Computed values

Within transition-state theory on r2SCAN+rVV10, the reaction MoF6 → MoF5* + F* at a full inhibitor layer of 3-hexyne (bound by hexyne → C6H9* + ½ H2; 3.4 per nm²), less one molecule per cell, on clean W(110) (cell footprint 1.48 nm², gas pressure set to 10 Pa) (remark: not checked against measurements; an unconfirmed saddle; with estimated vibrations) is found to have a log10 of the first-order pre-exponential factor for reaction of the adsorbed species in s⁻¹ at 400 °C of 13.2 and a log10(k/s⁻¹) from the adsorbed state at 400 °C of 11.8. Within HSE06 (partly with r2SCAN force constants) + T-matrix and Boltzmann transport, Ag on Si's site in 4H-SiC (P63mc) (4H polytype, hexagonal (h) Si site, neutral, 3 unpaired electrons, 1e20 defects/cm³, averaged over directions) (remark: the same calculation in r2SCAN missed its lab check; leaves out scattering by the defect's spin or reorientation; from a small supercell, whose images affect the defect strongly) is found to have a lattice contribution to the thermal conductivity at 200 K of 239 W/m·K, a lattice contribution to the thermal conductivity at 400 K of 129 W/m·K and a lattice contribution to the thermal conductivity at 600 K of 92.6 W/m·K. Within PBEsol + Boltzmann transport with a constant mean free path, Bi₂Ge₃Te₆ (R3m) (r2SCAN-relaxed structure) (remark: the same calculation in r2SCAN missed its lab check; without dispersion, so weakly bound layers or chains may lie too far apart; it has a gap, or nearly one, in some functional, so may be no metal; a component's sign depends on the scattering that is assumed) is found to have an initial slope dρ_H/dB of the ordinary Hall resistivity for B ∥ a at 295 K (negative if electron-like) of -172 ×10⁻¹⁰ m³/C, an initial slope dρ_H/dB of the ordinary Hall resistivity at 295 K for B ∥ c (negative if electron-like) of 17.8 ×10⁻¹⁰ m³/C and an ordinary Hall effect (OHE) coefficient averaged over orientations at 295 K (weak field, negative for electrons) of -109 ×10⁻¹⁰ m³/C. An In atom (bonded to 4 O; to 5 O without the defect; 2.86 Å from the defect) at an O vacancy (charge +2; the missing O was bonded to 2 In and 1 Zn; nearest metals Zn at 2.4 Å, Zn at 2.8 Å, In at 2.9 Å, Ga at 3.9 Å and Zn at 4.0 Å) in low-density amorphous InGaZnO₄ (4.75 g/cm³) was studied in HSE06 on r2SCAN geometries (remark: such values missed their lab check, which had only other elements; a learned potential made the glass; includes a lasting rearrangement of the glass; the sign means little, as η is near 1), where its ¹¹⁵In nuclear quadrupole coupling constant (C_Q) equals 265 MHz. HCN bound to hydroxylated α-Al₂O₃(0001), areal density of bridging OH 15.3/nm² (coverage 0.73 × 10¹⁴ cm⁻², molecular state) was studied in r2SCAN+rVV10, where its E_def,surf equals 0.04 eV, its E_def(adsorbate) equals 0.04 eV, its interaction energy of the deformed adsorbate and surface equals -0.50 eV, its change in nonlocal dispersion energy on adsorption equals -0.10 eV, its zero-point energy change upon adsorption (ΔZPE) equals 0.03 eV and its maximum adsorbate vibrational wavenumber (harmonic approximation) equals 2984 cm⁻¹. Within r2SCAN+rVV10, a free-standing (001) film of 6 cation layers cut from tetragonal (P42/nmc) HfO2 (indexed on a 3.6 × 3.6 × 5.2 Å cell, at +3% biaxial strain, bare, held to its symmetry) (remark: not checked against measurements; keeps its phase only while its symmetry is held) is found to have a mean Bader charge of the cations in cation layer 1, counted inward from the surface and averaged over the two faces of 2.60 e, a mean Bader charge of the cations in cation layer 2, counted inward from the surface and averaged over the two faces of 2.66 e and a mean Bader charge of the cations in cation layer 3, counted inward from the surface and averaged over the two faces of 2.67 e. Within PBE0-D3(BJ)//ωB97X-D3(BJ), gaseous Fe(chd)(CO)2 (name: dicarbonyl(1,3-cyclohexadiene)iron) (remark: the triplet is spin-contaminated, so the true gap may differ much; a ground state's spin is unsure) is found to have a S–T gap E_triplet − E_singlet (without ZPVE) of -0.07 eV. An I atom (bonded to Hf, and to 3 Ru of the surface; one of 2 alike) of intact adsorbed HfI4 on clean Ru(0001) (0.99 nm⁻² coverage) was studied in r2SCAN on r2SCAN+rVV10 geometries (remark: partly dissociated, with a bond stretched by over 18%), where its Bader effective charge of iodine in the ground state equals -0.31 e, its I Bader charge (core-hole state, incl. hole charge) equals -0.02 e and its increase in the adsorbate's Bader electron population with the core hole (an overestimate of the charge transfer) equals 0.81. Within r2SCAN meta-GGA, the coincidence interface of Ir(111) with N-terminated WC-type TaN(0001) (near-coincidence 16:13 cell, rotated through 13.9°, TaN layer under 2.7% and 2.7% in-plane strain) (remark: not checked against measurements; an idealized interface; its electronic or magnetic state is unsure) is found to have a work of separation for cohesive failure in the Ir, leaving its interfacial layer bonded to the other side of 4.73 J/m^2. the elementary step CCC* → C2* + C* on the Si termination of MnP-type RhSi(011) in the b < a < c cell setting was studied in RPBE//rev-vdW-DF2, where its forward activation barrier from the adsorbed reactant equals 2.21 eV. Within ωB97M-V//ωB97X-D3(BJ), the gas-phase dissociation ZnEt(SiMe3)⁺ → ZnEt + SiMe3⁺ (remark: not checked against measurements) is found to have a D(0 K) of 1.47 eV. Within ωB97M-V//r2SCAN+rVV10 with a CCSD(T) cluster correction, the etch step (*Si)SiH3 + HF(g) → *SiH + SiH3F(g) (HF breaking the last Si-Si back bond) on Si(111), with one H on each top Si atom (1.15 nm² cell) (remark: r2SCAN+rVV10 missed its lab check on barriers) is found to have an intrinsic activation energy (relative to the adsorbed reactant) of 1.77 eV, a transition-state energy relative to the separated reactants of 1.65 eV and a reverse activation barrier relative to the adsorbed products of 2.73 eV. Within detailed balance with unit sticking on r2SCAN+rVV10//rev-vdW-DF2, BH₂OCH(CH₂N(CH₃)₂)(CH₃) adsorbed on the Ni(111) surface (remark: the same calculation in rev-vdW-DF2 missed its lab check on binding energies) is found to have a desorption rate constant at 200 °C, log10(k/s⁻¹) of -4.7, a desorption rate constant at 300 °C, log10(k/s⁻¹) of -0.8 and a desorption rate constant at 400 °C, log10(k/s⁻¹) of 1.9. interstitially incorporated Ru in amorphous Al₂SiO₅ (q = 0, average of the lowest-energy sites of the cells) was studied in r2SCAN+rVV10 on r2SCAN geometries (remark: not checked against measurements; a learned potential made the glass), where its dissolution energy relative to bulk Ru equals 3.63 eV and its solution energy relative to a free Ru atom equals -3.05 eV. The A step (close-packed, with a square microfacet) on the (111) surface of NiSi2 (fluorite structure, unreconstructed, terrace ending in a whole Si-Ni-Si layer, one layer high, from the vicinal (335) surface with terraces 12.1 Å wide, lowest-energy edge termination in PBEsol at midway chemical potentials, whose least coordinated atom is Si with 5 neighbours, stoichiometric, for the Ni atom with 5 neighbours within 2.80 Å) was studied in DFT (PBEsol), where its outward relaxation perpendicular to the vicinal surface relative to the bulk-terminated position equals -0.18 Å, its average bond length change relative to bulk equals -3.1 % and its occupied d-band center relative to the Fermi level equals -2.53 eV. Within r2SCAN+rVV10 with HSE06 band edges, interstitial As in zinc-blende InP (F-43m) (remark: a lower state may be missing; a charge may not be stable; an unsure finite-size correction; the guest may have taken a host atom's site) is found to have a (3+/2+) charge transition level above the VBM of 0.21 eV and a (3+/2+) charge transition level below the CBM of 1.21 eV. the gas-phase dissociative electron attachment e⁻ + WO2I2 → WOI2⁻ + O was studied in CCSD(T)//ωB97X-D3(BJ) (remark: not checked against measurements; some of this molecule's thresholds have a large triples correction), where its thermodynamic threshold energy at 0 K equals 4.87 eV. monoclinic (P21/c) HfO₂ with Y on 6.25% and Sc on 6.25% of cation sites and compensating vacancies on 3.12% of O sites (0 GPa, Hf₂₈Y₂Sc₂O₆₂ quasirandom supercell, single configuration) was studied in r2SCAN+rVV10 (remark: not checked against measurements), where its theoretical band gap (counting any defect levels) equals 4.3 eV. Within r2SCAN+rVV10, the reaction Si-N + CH3OH → Si-OCH3 + H-N of one molecule with one Si-N bond in a-SiN:H with 20 at.% H (Si₄₄N₆₂H₂₆ model) (at one 1.79 Å bond picked for a low transition state and for a low product, with the attacked Si bonded to 1 H and 3 N, and the leaving N to 1 H and 2 Si at angles of 109° and 136° to the bond) (remark: the glass is a bond-switching model; the molecule falls apart with next to no barrier; includes a lasting rearrangement of the glass) is found to have a ZPE(products) − ZPE(free reactant molecule) − ZPE(empty glass) of 0.11 eV. Within HSE06 on r2SCAN geometries, an O atom (bonded to 1 Ga and 3 Zn; 2.84 Å from the defect) at an O vacancy holding one H (charge -1; as H on metal; the missing O was bonded to 1 In and 2 Zn; nearest metals Zn at 1.6 Å, Zn at 1.9 Å, In at 2.0 Å, Zn at 3.0 Å and Zn at 3.1 Å) in amorphous phase of In-Ga-Zn-O with 1:1:2 cation stoichiometry (remark: such values missed their lab check; a learned potential made the glass; it may ionize in a larger cell; metals trap two of the electrons, and in HSE06 such forms are almost never as stable as charge +1; the sign means little, as η is near 1) is found to have a nuclear quadrupole coupling constant C_Q of ¹⁷O of 2.10 MHz. wurtzite Al₀.₇₅Sc₀.₂₅N co-doped with Ca (8.33% of cation sites) and Ti (8.33% of cation sites) (0 GPa, Al₂₈Sc₁₂Ti₄Ca₄N₄₈ quasirandom supercell, single configuration) was studied in DFT-LDA (remark: the same calculation in r2SCAN+rVV10 missed its lab check), where its ε∞ (E ⊥ c) equals 5.72 and its electronic contribution-only relative permittivity ε∞,33, 3 ∥ c equals 6.06. Within rev-vdW-DF2, the dissociation step HF(a) → F(a) + H(a) on the C49-TiSi₂(021) slab terminated by Si (bulk cell a < c < b) (remark: not checked against measurements) is found to have a ΔrE for separately adsorbed species of -1.50 eV. Ti_Al in a-Al₂O₃ between molybdenum electrodes with (110) surfaces (2.6 Å from the electrode's outermost atomic layer at interface 1, bonded to 4 O, 8.9×10¹³ cm⁻²) was studied in HSE06 hybrid DFT (remark: one site in one model; a hybrid's energy for a metal is a doubtful reference; not checked against measurements), where its formation energy at the electrode's Fermi level (against hcp Ti and fcc Al) equals 0.38 eV. The reaction C6H6N* + H2 → aniline + H* at a full inhibitor layer of aniline (bound by aniline → C6H6N* + ½ H2; 5.4 per nm²) on bare Cu(111) (1.48 nm² cell, gas at 10 Pa) was studied in transition-state theory on rev-vdW-DF2//r2SCAN+rVV10 (remark: r2SCAN+rVV10 missed its lab check on layers' densities and losses), where its Arrhenius activation energy for desorption of the gaseous product at 250 °C equals 0.58 eV and its log10 of the desorption rate constant of the gaseous product in s⁻¹ at 250 °C equals 12.9.